DFT results

tetragonal scheelite VBiO₄ was studied in r2SCAN+rVV10, where its ρ equals 7.13 g/cm3, its formation energy with respect to competing phases equals -76 meV atom⁻¹ and its cohesive energy Ec equals 5.32 eV atom⁻¹. In experiments on VBiO4 (pucherite, Pbcn), the density is 6.63 g/cm³ (calculated from unit cell, X-ray).
Within r2SCAN+U, SnFeSr₂O₅ (Ima2) is found to have a ρ of 5.45 g/cm3.
BiFeO3 (Cm) was studied in r²SCAN, where its ρ equals 7.69 g/cm3 and its cohesive energy Ec equals 4.58 eV atom⁻¹. When BiFeO3 (R3c) is measured, the density is 8.39 g/cm³ (polycrystal, X-ray).
Within r²SCAN, Tl₂SbF₅ (Cmcm) is found to have a ρ of 6.92 g/cm3, a formation energy with respect to competing phases of -24 meV atom⁻¹ and a cohesive energy Ec of 3.64 eV atom⁻¹.
LuRu2B6 (Immm) was studied in GGA-PBE, where its ρ equals 8.28 g/cm3, its formation energy with respect to competing phases equals 145 meV atom⁻¹, its cohesive energy Ec equals 6.50 eV atom⁻¹ and its density of states at the Fermi energy equals 0.31 per eV per atom.
Within r²SCAN, LiLaAu4O8 (I-4) is found to have a ρ of 9.49 g/cm3, a formation energy with respect to competing phases of -25 meV atom⁻¹ and a cohesive energy Ec of 4.11 eV atom⁻¹.
Within r2SCAN+U, PdNiCs₂F₆ (I4/mmm) is found to have a ρ of 5.30 g/cm3 and a formation energy with respect to competing phases of 46 meV atom⁻¹.
Within r²SCAN, In₁₁Rh₂ (Pm) is found to have a ρ of 7.31 g/cm3, a cohesive energy Ec of 3.07 eV atom⁻¹ and a density of states at the Fermi energy of 0.293 per eV per atom.
NiVSb (F4̄3m) was studied in r²SCAN, where its ρ equals 7.61 g/cm3, its formation energy with respect to competing phases equals 36 meV atom⁻¹, its cohesive energy Ec equals 4.18 eV atom⁻¹ and its density of states at the Fermi energy equals 0.59 per eV per atom.
Within GGA-PBEsol, KNaAg₂C₂O₆ (Cm) is found to have a ρ of 4.02 g/cm3.
Cu2GeTe2 (R-3m) was studied in rev-vdW-DF2, where its ρ equals 6.74 g/cm3, its formation energy with respect to competing phases equals 110 meV atom⁻¹ and its density of states at the Fermi energy equals 0.01 per eV per atom.
BeNi₃Si₄ (R3m) was studied in r²SCAN, where its ρ equals 5.19 g/cm3, its formation energy with respect to competing phases equals 31 meV atom⁻¹, its cohesive energy Ec equals 4.95 eV atom⁻¹ and its density of states at the Fermi energy equals 0.16 per eV per atom.
VCr₂Te₄ (C2/m) was studied in GGA-PBE, where its ρ equals 6.65 g/cm3, its formation energy with respect to competing phases equals 16 meV atom⁻¹, its cohesive energy Ec equals 3.55 eV atom⁻¹ and its density of states at the Fermi energy equals 0.38 per eV per atom.
Within r2SCAN+rVV10, AcSn2Br7 (P21) is found to have a ρ of 5.36 g/cm3, a formation energy with respect to competing phases of 28 meV atom⁻¹ and a cohesive energy Ec of 3.54 eV atom⁻¹.
Hg₃Cs₂Te₄ (P4₂/mcm) was studied in r²SCAN, where its ρ equals 6.50 g/cm3.
Zn₃Cs₂TeS₃ (Cm) was studied in r2SCAN+rVV10, where its ρ equals 4.62 g/cm3, its formation energy with respect to competing phases equals 30 meV atom⁻¹ and its cohesive energy Ec equals 3.12 eV atom⁻¹.
LuB₂C₂ (P4/mbm) was studied in r²SCAN, where its ρ equals 7.57 g/cm3, its formation energy with respect to competing phases equals 19 meV atom⁻¹, its cohesive energy Ec equals 6.87 eV atom⁻¹ and its density of states at the Fermi energy equals 0.15 per eV per atom.
Rh₃La₇ (P6₃mc) was studied in r²SCAN, where its ρ equals 7.23 g/cm3, its formation energy with respect to competing phases equals -15 meV atom⁻¹, its cohesive energy Ec equals 4.96 eV atom⁻¹ and its density of states at the Fermi energy equals 1.04 per eV per atom.
Within r²SCAN, AlCo₄Mn₂Si (P4/mmm) is found to have a ρ of 7.50 g/cm3, a formation energy with respect to competing phases of -14 meV atom⁻¹, a cohesive energy Ec of 4.64 eV atom⁻¹ and a density of states at the Fermi energy of 0.37 per eV per atom.
Within GGA-PBEsol, W2Mo2TcN3 (P3m1) is found to have a ρ of 12.93 g/cm3 and a density of states at the Fermi energy of 0.39 per eV per atom.
Within HSE, Tm₂Ba₃O₆ (C2/m) is found to have a ρ of 6.99 g/cm3 and a formation energy with respect to competing phases of 61 meV atom⁻¹.
Within r2SCAN+rVV10, Be₂ZnN₂ (I4/mmm) is found to have a ρ of 3.70 g/cm3, a formation energy with respect to competing phases of 43 meV atom⁻¹ and a cohesive energy Ec of 4.63 eV atom⁻¹.
BeP₂N₄ (P2₁/m) was studied in GGA-PBE, where its ρ equals 3.14 g/cm3, its formation energy with respect to competing phases equals 147 meV atom⁻¹ and its cohesive energy Ec equals 5.05 eV atom⁻¹.
Within r2SCAN+U+rVV10, MnRb₂Cl₅ (P4/nmm) is found to have a ρ of 2.86 g/cm3 and a formation energy with respect to competing phases of 25 meV atom⁻¹.
LiIr2Sn (Fm-3m) was studied in r²SCAN, where its ρ equals 14.47 g/cm3, its cohesive energy Ec equals 5.07 eV atom⁻¹ and its density of states at the Fermi energy equals 0.24 per eV per atom.
Within r2SCAN+U+rVV10, LiMnO2 (Cm) is found to have a ρ of 3.93 g/cm3 and a formation energy with respect to competing phases of 51 meV atom⁻¹. In experiments on LiMnO2 (orthorhombic, Pmmn), the density is 4.2 g/cm³.
Within r2SCAN+rVV10, RuRbBr₃ (Pm3̄m) (spin-unpolarized) is found to have a ρ of 5.24 g/cm3, a cohesive energy Ec of 3.13 eV atom⁻¹ and a density of states at the Fermi energy of 1.139 per eV per atom.
Within r²SCAN, Be₂BaSi₂O₇ (C2) is found to have a ρ of 3.98 g/cm3, a formation energy with respect to competing phases of 6 meV atom⁻¹ and a cohesive energy Ec of 6.39 eV atom⁻¹. When Be2BaSi2O7 (barylite, Pna21) is measured, the density is 4.046 g/cm³.
Within r2SCAN+rVV10, NbKCl₆ (P2₁) is found to have a ρ of 2.57 g/cm3 and a cohesive energy Ec of 3.73 eV atom⁻¹.
Within r²SCAN, AlYYbO₄ (I4mm) is found to have a ρ of 7.46 g/cm3, a formation energy with respect to competing phases of 49 meV atom⁻¹, a cohesive energy Ec of 6.48 eV atom⁻¹ and a density of states at the Fermi energy of 0.14 per eV per atom.
Within r2SCAN+U, CrFe₃O₆ (C2) is found to have a ρ of 4.86 g/cm3 and a formation energy with respect to competing phases of 44 meV atom⁻¹.
Within r2SCAN+rVV10, RhBaN (P6₃/mmc) (spin-unpolarized) is found to have a ρ of 5.53 g/cm3, a cohesive energy Ec of 4.85 eV atom⁻¹ and a density of states at the Fermi energy of 0.138 per eV per atom.